| compound | symmetry | case | method | remark | result |
|---|---|---|---|---|---|
| ordered Sn0.5Ge0.5Sb2Te4 | Pm, monoclinic | neutral tellurium vacancy (site 2 of 8), 28-atom simulation cell | r2SCAN+D3(BJ) | - | mean outward displacement of first-shell atoms from the defect site -0.103 Å; maximum host-atom displacement Δr_max 0.423 Å |
| Fe6BSi2 | P31m | neutral Fe-on-Si antisite, 27-atom cell | DFT-r2SCAN | - | mean outward displacement of first-shell atoms from the defect site 0.063 Å; maximum host-atom displacement Δr_max 0.189 Å |
| TiIrCuAl | F-43m, cubic | neutral copper vacancy, 32-atom simulation cell | DFT-r2SCAN | - | mean outward displacement of first-shell atoms from the defect site -0.067 Å; maximum host-atom displacement Δr_max 0.115 Å |
| Zr2TiVS8 | P-3m1, trigonal | neutral sulfur vacancy (site 1 of 4), 36-atom simulation cell | r2SCAN+D3(BJ) | - | mean outward displacement of first-shell atoms from the defect site 0.346 Å; maximum host-atom displacement Δr_max 0.368 Å |
| SrCa3Zn | Cm, monoclinic | neutral calcium vacancy (site 3 of 6), 30-atom simulation cell | DFT-r2SCAN | - | mean outward displacement of first-shell atoms from the defect site 0.304 Å; maximum host-atom displacement Δr_max 0.312 Å |
| KCuH2 | I-42d | neutral Cu vacancy, 32-atom cell | DFT-r2SCAN | - | mean outward displacement of first-shell atoms from the defect site 0.092 Å; maximum host-atom displacement Δr_max 0.565 Å |
| Ag3Cu4 | P1 | neutral Ag-on-Cu antisite (next to 6 Ag and 5 Cu), 35-atom cell | DFT-r2SCAN | - | mean outward displacement of first-shell atoms from the defect site 0.061 Å; maximum host-atom displacement Δr_max 0.101 Å |
| VFe4Au | F-43m, cubic | neutral iron vacancy, 24-atom simulation cell | DFT-PBEsol | doubtful | mean outward displacement of first-shell atoms from the defect site -0.085 Å; maximum host-atom displacement Δr_max 0.096 Å |
| RuOsTe4 | P2/m, monoclinic | neutral tellurium on the osmium site, 24-atom simulation cell | DFT-r2SCAN | - | mean outward displacement of first-shell atoms from the defect site 0.238 Å; maximum host-atom displacement Δr_max 0.262 Å |
| La2IrNi4Sb3 | P-4m2 | neutral Ni vacancy (site 1 of 3), 30-atom cell | DFT-r2SCAN | - | mean outward displacement of first-shell atoms from the defect site -0.048 Å; maximum host-atom displacement Δr_max 0.093 Å |
| V6MnRu | Amm2 | neutral V-on-Mn antisite, 32-atom cell | DFT-r2SCAN | - | mean outward displacement of first-shell atoms from the defect site 0.039 Å; maximum host-atom displacement Δr_max 0.053 Å |
| Zr3InCN | P-3m1, trigonal | neutral nitrogen vacancy, 36-atom simulation cell | DFT-r2SCAN | - | mean outward displacement of first-shell atoms from the defect site 0.065 Å; maximum host-atom displacement Δr_max 0.075 Å |
| LiVN2 | I-42d, tetragonal | neutral vanadium on the lithium site, 40-atom simulation cell | DFT-r2SCAN | - | mean outward displacement of first-shell atoms from the defect site -0.154 Å; maximum host-atom displacement Δr_max 0.155 Å |
| Ba3ScNb2O9 | P-3m1, trigonal | neutral barium vacancy (site 1 of 2), 30-atom simulation cell | DFT-PBEsol | - | mean outward displacement of first-shell atoms from the defect site 0.039 Å; maximum host-atom displacement Δr_max 0.164 Å |
| Mg3TiTa3N8 | R-3m, rhombohedral | neutral tantalum vacancy, 30-atom simulation cell | DFT-r2SCAN | - | mean outward displacement of first-shell atoms from the defect site 0.161 Å; maximum host-atom displacement Δr_max 0.265 Å |
| Ti3Ta2Ru4Co | P4mm, tetragonal | neutral titanium vacancy (next to 4 Co, 4 Ru, 1 Ta and 5 Ti), 40-atom simulation cell | DFT-r2SCAN | - | mean outward displacement of first-shell atoms from the defect site 0.000 Å; maximum host-atom displacement Δr_max 0.224 Å |
| CaMg2Au2 | P4/mmm, tetragonal | neutral gold on the calcium site, 30-atom simulation cell | DFT-r2SCAN | doubtful: the cell's symmetry or starting geometry may have kept it from a lower structure | mean outward displacement of first-shell atoms from the defect site -0.114 Å; maximum host-atom displacement Δr_max 0.128 Å |
| ordered In0.125Ga0.75Al0.125N | P3m1, trigonal | neutral gallium vacancy (site 2 of 6), 48-atom simulation cell | DFT-r2SCAN | - | mean outward displacement of first-shell atoms from the defect site 0.251 Å; maximum host-atom displacement Δr_max 0.263 Å |
| ordered In0.25Al0.75P0.75Sb0.25 | R3m, rhombohedral | neutral aluminum vacancy (next to 1 P and 3 Sb), 32-atom simulation cell | DFT-r2SCAN | - | mean outward displacement of first-shell atoms from the defect site -0.177 Å; maximum host-atom displacement Δr_max 0.268 Å |
| BaNi2Sn2O7 | I4/mmm, tetragonal | neutral oxygen vacancy (6-fold site), 24-atom simulation cell | DFT-PBEsol | not the ground state | mean outward displacement of first-shell atoms from the defect site -0.151 Å; maximum host-atom displacement Δr_max 0.151 Å |
| ordered W0.5Mo0.5RhCo2 | Amm2, orthorhombic | neutral tungsten vacancy, 32-atom simulation cell | DFT-r2SCAN | - | mean outward displacement of first-shell atoms from the defect site -0.027 Å; maximum host-atom displacement Δr_max 0.066 Å |
| HfNbTi2O8 | Immm | neutral Hf-on-Ti antisite, 36-atom cell | DFT-r2SCAN | - | mean outward displacement of first-shell atoms from the defect site 0.065 Å; maximum host-atom displacement Δr_max 0.089 Å |
| MnAu9Ag2 | P4/mmm, tetragonal | neutral gold on the silver site, 24-atom simulation cell | DFT-r2SCAN | not the ground state | mean outward displacement of first-shell atoms from the defect site 0.004 Å; maximum host-atom displacement Δr_max 0.010 Å |
| CdZn3S3Te | P3m1 | neutral Zn vacancy (site 3 of 6), 48-atom cell | DFT-r2SCAN | - | mean outward displacement of first-shell atoms from the defect site 0.063 Å; maximum host-atom displacement Δr_max 0.222 Å |
| GaAl6P3As4 | P-1, triclinic | neutral gallium on the arsenic site (next to 4 Al and 2 Ga), 28-atom simulation cell | DFT-r2SCAN | - | mean outward displacement of first-shell atoms from the defect site 0.145 Å; maximum host-atom displacement Δr_max 0.276 Å |
| Ba3LaAu4 | P4/mmm, tetragonal | neutral lanthanum on the barium site (8-fold site), 32-atom simulation cell | DFT-r2SCAN | - | mean outward displacement of first-shell atoms from the defect site -0.212 Å; maximum host-atom displacement Δr_max 0.213 Å |
| La3InSn3 | P-1 | neutral La vacancy (8-fold site), 28-atom cell | DFT-r2SCAN | - | mean outward displacement of first-shell atoms from the defect site -0.149 Å; maximum host-atom displacement Δr_max 1.328 Å |
| chalcopyrite silver aluminium sulfide | I-42d, tetragonal | neutral aluminum vacancy, 40-atom simulation cell | DFT-r2SCAN | - | mean outward displacement of first-shell atoms from the defect site -0.065 Å; maximum host-atom displacement Δr_max 0.205 Å |
| Pd14AuBi | P4/mmm | neutral Pd vacancy (site 1 of 5), 32-atom cell | DFT-r2SCAN | - | mean outward displacement of first-shell atoms from the defect site -0.053 Å; maximum host-atom displacement Δr_max 0.084 Å |
| Cs2TeCl4Br2 | I4/mmm | neutral Br-on-Cl antisite, 36-atom cell | DFT-HSE06 | - | mean outward displacement of first-shell atoms from the defect site 0.023 Å; maximum host-atom displacement Δr_max 0.039 Å |
| TaMoS3Te | Imm2, orthorhombic | neutral molybdenum on the tellurium site, 24-atom simulation cell | r2SCAN+rVV10 | - | mean outward displacement of first-shell atoms from the defect site -0.199 Å |
| Ti4RhBi2 | C2/c | neutral Bi-on-Rh antisite, 28-atom cell | DFT-r2SCAN | - | mean outward displacement of first-shell atoms from the defect site 0.136 Å; maximum host-atom displacement Δr_max 0.164 Å |